DFT results

Crystal	Symmetry	Case	Theory	Result
WMoTe4	Cm	V substituting for W, 1 in 6	r2SCAN+rVV10	calculated widest gap in the density of states around EF 0.719 eV; calculated HOMO-LUMO energy gap ΔEHL 0.000 eV
InGaAlAs3	-	film with its surfaces parallel to the (11-20) planes, roughly 8 angstroms thick, using the ordered phase's crystallographic axes, outermost arsenic atoms replaced by antimony	r2SCAN+D4	EA 3.94 eV
orthorhombic CoPd (100)	Pmmn	thickness t = 5.3 Å	r2SCAN meta-GGA	electron work function 4.43 eV
cristobalite-type aluminum phosphate (100)	I-4	thickness t = 7.6 Å	DFT (PBE)	⟨dNN⟩ 1.590 Å; film thickness t from the outermost nuclear positions 6.887 Å; minimum atomic pair distance r_min 1.465 Å